DFT results

Within HSE12s, Ni3In (P63/mmc) is found to have a DOS within ~0.2 eV of E$_{F}$ of 0.287 states/eV per atom, a degree of spin polarisation around E$_{F}$ of -5.95 % and a highest spin magnetic moment among all atomic sites of 0.914 μ_B.
Within r²SCAN, Sr3In2Sn2 (Immm) is found to have a DOS within ~0.2 eV of E$_{F}$ of 0.280 states/eV per atom.
SrLa$_{2}$Sn$_{2}$ (#127) was studied in r2SCAN+SOC, where its DOS within ~0.2 eV of E$_{F}$ equals 0.535 states/eV per atom.
the Zr$_{6}$SiSb$_{2}$ (10$\bar{1}$0) surface (#189) (13.0 Å film) was studied in optPBE-vdW, where its DOS within ~0.2 eV of E$_{F}$ equals 0.833 states/eV per atom.
Within SOGGA, the Y$_{3}$NiGa$_{3}$Sn$_{2}$ (10$\bar{1}$0) surface (#189) (6.2 Å film) is found to have a DOS within ~0.2 eV of E$_{F}$ of 0.580 states/eV per atom.
the CaCo$_{2}$Sb$_{2}$ (100) surface (#139) (8.5 Å film) was studied in r²SCAN, where its DOS within ~0.2 eV of E$_{F}$ equals 0.367 states/eV per atom, its degree of spin polarisation around E$_{F}$ equals -5.90 % and its highest spin magnetic moment among all atomic sites equals 1.707 μ_B.
Within r²SCAN, BaSr2FeO5 (Immm) (remark: doubtful) is found to have a DOS within ~0.2 eV of E$_{F}$ of 0.298 states/eV per atom and a degree of spin polarisation around E$_{F}$ of 99.97 %.
A (001)-oriented slab of HfCrP (about 8 Å thick, with Zr for the outermost Hf) was studied in HISS, where its DOS within ~0.2 eV of E$_{F}$ equals 0.195 states/eV per atom.
A (101)-oriented slab of Mg$_{5}$Y (about 13 Å thick ({301} on the underlying tetragonal axes), with Cd for the outermost Mg) was studied in MGGAC, where its DOS within ~0.2 eV of E$_{F}$ equals 0.612 states/eV per atom.
the RhAg$_{2}$F$_{8}$ (100) surface (#12) (4.8 Å film) was studied in AM05, where its DOS within ~0.2 eV of E$_{F}$ equals 0.775 states/eV per atom, its degree of spin polarisation around E$_{F}$ equals -56.72 % and its highest spin magnetic moment among all atomic sites equals 1.050 μ_B.
the Ba$_{8}$ZnGa$_{2}$ (110) surface (#12) (11.0 Å film) was studied in v2-sregTM, where its DOS within ~0.2 eV of E$_{F}$ equals 1.175 states/eV per atom.
the CrRu$_{2}$ (001) surface (#12) (6.0 Å film) was studied in BEEF-vdW, where its DOS within ~0.2 eV of E$_{F}$ equals 1.410 states/eV per atom, its degree of spin polarisation around E$_{F}$ equals -0.40 % and its highest spin magnetic moment among all atomic sites equals 1.953 μ_B.
Within GGA-PBEsol, the YCuPb (10$\bar{1}$0) surface (#186) (7.9 Å film) is found to have a DOS within ~0.2 eV of E$_{F}$ of 0.601 states/eV per atom.
the Ti$_{2}$Ni$_{3}$Si$_{4}$ (110) surface (#64) (4.7 Å film) was studied in BEEF-vdW, where its DOS within ~0.2 eV of E$_{F}$ equals 0.794 states/eV per atom.
The (001) surface of AuAl (P4/nmm) (10.5 Å film) was studied in DFT-LDA (remark: doubtful), where its DOS within ~0.2 eV of E$_{F}$ equals 0.298 states/eV per atom.
Within HSE, the Hf$_{3}$Ni$_{2}$Si$_{4}$ (110) surface (#12) (10.7 Å film) is found to have a DOS within ~0.2 eV of E$_{F}$ of 0.243 states/eV per atom.
Within BLYP, the Ag$_{7}$Zn$_{2}$Ga$_{2}$ (010) surface (#44) (5.9 Å film) (remark: doubtful) is found to have a DOS within ~0.2 eV of E$_{F}$ of 0.266 states/eV per atom.
the TaWMo$_{2}$C$_{4}$ (11$\bar{2}$0) surface (#156) (5.8 Å film) was studied in r²SCAN, where its DOS within ~0.2 eV of E$_{F}$ equals 0.538 states/eV per atom.
Within GGA-PBEsol, Ir$_{2}$Cu$_{3}$Al$_{3}$ (#156) is found to have a DOS within ~0.2 eV of E$_{F}$ of 0.338 states/eV per atom, an isotropic shear modulus μ (Hill approximation) of 42.39 GPa, a VRH-averaged elastic modulus E of 117.1 GPa, an elastic tensor component C$_{11}$ of 269.6 GPa, an elastic tensor component C$_{12}$ of 140.0 GPa and an elastic tensor component C$_{13}$ of 89.98 GPa.
Within GGA-PBEsol, the Y$_{5}$ZrSb$_{6}$ (010) surface (#12) (12.8 Å film) is found to have a DOS within ~0.2 eV of E$_{F}$ of 0.340 states/eV per atom.
the Cs$_{2}$TcF$_{6}$ (11$\bar{2}$0) surface (#164) (9.3 Å film) was studied in HSE (remark: doubtful: the average over energy may be far from the value at the Fermi level itself, and can even change the other way), where its DOS within ~0.2 eV of E$_{F}$ equals 0.611 states/eV per atom.
Within HSEsol, the (100) surface of IrRhCo2 (I-4m2) (3.6 Å film) is found to have a DOS within ~0.2 eV of E$_{F}$ of 0.446 states/eV per atom, a degree of spin polarisation around E$_{F}$ of -50.22 % and a highest spin magnetic moment among all atomic sites of 2.277 μ_B.
Within HSE, the Ba$_{4}$AgIn (101) surface (#123) (7.9 Å film) is found to have a DOS within ~0.2 eV of E$_{F}$ of 0.757 states/eV per atom.
the Ni$_{4}$Zn (110) surface (#87) (3.9 Å film) was studied in PBEsol+SOC, where its DOS within ~0.2 eV of E$_{F}$ equals 1.624 states/eV per atom, its highest spin magnetic moment among all atomic sites equals 0.558 μ_B and its maximum on-site orbital magnetic moment (absolute value) equals 0.054 μ_B.